Calculated properties

Q: What does HSE06 give for Mo-site Ce (CeMo) in 2H-MoSe2 (remark: less sure for a partly filled d or f shell; not checked against measurements)?
A: The acceptor ionization energy (0/-) is 0.17 eV, the (0/-) charge transition level below the CBM is 1.25 eV, the (-/2-) charge transition level above the VBM is 0.70 eV and the (-/2-) charge transition level below the CBM is 0.72 eV.

Task: estimate the r2SCAN+rVV10 result for the band of the bend of CH bonded to two C and Ru (the 6th highest in wavenumber of 6 such; 3 modes per cell) at the reacting site after the step Ru(EtCp)2 → C14H17Ru* + H* (Ru(EtCp)2 dissociates at a C-H bond of an ethyl's CH3) on Ir(111), with a quarter layer of O in fcc hollows (2×2) (1.0 nm² cell) (remark: such values missed their lab check in r2SCAN+rVV10; the product may have lower forms).
Answer: ω_harm (intensity-weighted mean) 816 cm-1 and harmonic band position after H → D exchange 642 cm-1

Task: estimate the DD-PBE0 on HSE06 geometries result for Al-site Ge paired with Al-site Hf (GeAl–HfAl) in wurtzite AlN (space group P63mc) (charge -1, spin 1/2, about Cs symmetry, nucleus: Al with 4 N at 1.86 to 1.90 Å, 3.33 Å from the atom with the most spin, mean of 2 alike) (remark: the isotropic part lacks core polarization).
Answer: a_iso(²⁷Al) 25.5 MHz and ²⁷Al anisotropic hyperfine constant b (A∥ = a + 2b) 1.49 MHz

Q: What does r2SCAN+rVV10//rev-vdW-DF2 give for the surface step MoO2F2* + B* → MoO2F* + BF* on an Mo(110) slab carrying 23.2 preadsorbed B atoms per nm² (supercell area of 1.12 nm²) (remark: the same calculation in rev-vdW-DF2 missed its lab check on clean surfaces' barriers)?
A: The ΔE‡ from the separately adsorbed reactants is 1.19 eV and the transition-state energy relative to that on the clean surface, both referenced to the gas phase is 2.32 eV.

Task: estimate the LDA result for wz-GaN:Li,Ta with 16.7% Li and 16.7% Ta as percentages of all cation sites (stress-free, one Ga32Li8Ta8N48 SQS, homogeneous ferroelectric reversal along the path through the layered-hexagonal nonpolar reference) (remark: not checked against measurements).
Answer: barrier height for polarization switching 159.9 meV per formula unit and relative energy of the reversed state (initial state = 0, dopants not redistributed) -4.8 meV per formula unit

Q: What does ωB97X-D3(BJ) give for the post-reactive complex for MoF6 + In(CH3)3 → Mo(CH3)F5 + In(CH3)2F (ligand exchange, gas phase) (spin multiplicity 1)?
A: The ΔS(298 K, 1 bar) relative to separated reactants is -174.9 J/(mol K), the d(F–In) of the additional bond between the reactants is 2.21 Å, the bond order (Mayer) of the additional F···In bonding interaction between the reactants is 0.21 and the total Hirshfeld charge of the reactant 1 fragment is -0.36 e.

Q: What does r2SCAN with semicore states give for an O atom (bonded to 3 Ga at 1.89 to 1.96 Å) in amorphous In-Ga mixed oxide with a molar In-to-Ga ratio of 1:2 (non-defective cell, melt-quench realization 4) (remark: such values missed their lab check; a learned potential made the glass)?
A: The nuclear quadrupole coupling constant C_Q of ¹⁷O is 5.89 MHz.

Q: What does r2SCAN+rVV10 give for a single Na adatom on bare Si(100), with buckled dimers (p(2×2)) (remark: this method missed its lab check on barriers; probably depends on the cell's size)?
A: The adatom migration barrier for hopping in the most favourable direction is 0.145 eV.

Q: What does rev-vdW-DF2 give for the band of the Si-O stretch of OH bonded to Hf and Si (one mode per cell) at the reacting site before the step O-HfCl3* + H2O2 → O-HfCl2(OOH)* + HCl (earlier: HfCl4 binds at O-H and loses Cl as HCl) on Q³ α-cristobalite SiO2(101) surface (4.9 SiOH nm⁻²) (1.6 nm² surface cell) (remark: such values missed their lab check in r2SCAN+rVV10; less sure, as it couples to atoms that were held)?
A: The wave number (harmonic) is 799 cm-1.

Q: What does ωB97X-D3(BJ) give for the gas-phase ligand exchange WCl6 + Al(N(CH3)2)3 → W(N(CH3)2)Cl5 + Al(N(CH3)2)2Cl?
A: The R_W–Cl (reacting bond in reactant 1) is 2.27 Å, the Mayer bond order in reactant 1 of the W–Cl bond involved in the reaction is 1.17, the net charge on the W atom in reactant 1 by Hirshfeld partitioning is 0.57 e, the d(Al–N) of the reacting bond in the second reactant is 1.78 Å, the MBO of the reacting Al–N bond in reactant 2 is 1.11 and the Hirshfeld charge on Al in the second reactant is 0.58 e.

Task: estimate the RPBE//rev-vdW-DF2 result for SiH4 adsorbed on a silicon-terminated Mo3Si(110) slab precovered with 8.9 chlorine atoms per nm² (supercell area of 1.35 nm²) (remark: the same calculation in rev-vdW-DF2 missed its lab check on clean surfaces).
Answer: E_ads (negative if bound) 0.04 eV

Task: estimate the B3LYP-D4/C-PCM result for Si-N bond scission by aqueous H3PO4 in Si(NH2)2(OH)-NHSiH3 (a model cluster for Si3N4) (extra explicit waters: 4, etchant: 1 M, mechanism: associative) (remark: this method missed its lab check; probably overstates the barrier, as another protonated group would leave first; ωB97M-V's Si-N barriers are far below those from measured etch rates).
Answer: Gibbs free energy increase at 25 °C between the two points that define the ωB97M-V barrier 43.9 kJ/mol

Q: What does PBEsol give for palladium as a solute on the (100) face of cubic Cu (space group Fm-3m) ((9 -1 1) vicinal without reconstruction, 11.4 Å wide terraces separated by steps running along [011], Pd–Pd spacing 7.6 Å parallel to the steps) (remark: the same calculation in r2SCAN+rVV10 missed its lab check)?
A: The E_terrace − E_step (total energies at the most stable site of each kind, positive if the step is preferred) is 0.09 eV, the step energy change Δβ per unit length (Pd moved from terrace to step) is -12 meV/Å, the log10 enrichment factor of the preferred step site over the preferred terrace site from dilute-limit Boltzmann statistics at 25 °C is 1.5, the log10 enrichment factor of the preferred step site over the preferred terrace site from dilute-limit Boltzmann statistics at 200 °C is 1.0 and the log10 enrichment factor of the preferred step site over the preferred terrace site from dilute-limit Boltzmann statistics at 400 °C is 0.7.

Task: estimate the r2SCAN ΔSCF on r2SCAN+rVV10 geometries result for a Cl atom (bonded to Ta; Cl-Ta 2.26 Å; one of 2 alike) of intact adsorbed TaCl5 on amorphous Al2O3 surface with F at an areal density of 7.2 atoms/nm² (areal coverage of 0.90 per square nanometer) (remark: not checked against measurements; one small patch, and a learned potential made the glass; the surface is metastable, as it has a lower form; a bond of the surface opens).
Answer: Cl 2p3/2 core-level shift vs. the mean of the 5 Cl atoms bonded to Ta in gas-phase TaCl5 -0.35 eV, initial-state contribution to the Cl 2p3/2 XPS shift relative to Cl bonded to Ta in the isolated TaCl5 molecule, averaged over 5 such atoms 0.37 eV and final-state component of the Cl 2p3/2 core-level shift (CLS) vs. Cl bonded to Ta in gas-phase TaCl5, mean of 5 such atoms -0.72 eV

Task: estimate the HSE06 on r2SCAN geometries result for an In atom (neighbours O at 2.05, 2.16, 2.23 and 2.23 Å; H at 1.87 Å; nearest metal Zn at 3.13 Å; 1.87 Å from the defect) at an O vacancy with one H 3.6 Å away (charge -1; as H on metal; the missing O was bonded to 3 In and 1 Ga; the metals nearest to the vacant site are Zn at 1.5 Å, Ga at 1.6 Å, In at 2.5 Å, Zn at 2.8 Å and Zn at 3.5 Å) in amorphous phase of In-Ga-Zn-O with 3:1:2 cation stoichiometry (remark: such values missed their lab check, which had only other elements; a learned potential made the glass; it may ionize in a larger cell; metals trap two of the electrons, and in HSE06 such forms are almost never as stable as charge +1; the sign means little, as η is near 1).
Answer: nuclear quadrupole interaction constant C_Q(¹¹⁵In) -141 MHz and quadrupolar asymmetry parameter ηQ 0.90

Q: What does PBEsol give for the band of the bend of OH bonded to two Hf (the higher in wavenumber of 2 such; 2 modes per cell) at the reacting site before the step O-H* + MoOCl4 → O-MoOCl3* + HCl on hydroxylated monoclinic HfO2(-111) slab carrying 2.3 bridging and 2.3 terminal OH groups per square nanometer (1.3 nm² surface cell) (remark: such values missed their lab check in r2SCAN+rVV10; other bonds also changed, which the equation doesn't show)?
A: The ω_harm (intensity-weighted mean) is 1139 cm-1.